{"formula": "Rb2UTe3", "sg": "C2/m", "xc": "r²SCAN+rVV10 shifted to the HSE06 gap", "n(589 nm, E ⊥ ab)": 2.43, "refractive index at 589 nm for light polarized along b": 2.63, "n (E ∥ a, λ = 589 nm)": 2.63}